Calculated properties

Crystal, Symmetry, Case, Theory, Lowest zone-centre optic mode frequency (negative when imaginary) [1/cm]
TaC, "Cmcm, orthorhombic", -, PBEsol, 143.0
Cs2GeP2, Ibam, "-3.6% biaxial strain in the (100) plane, other dimensions held", HSE06, 42.82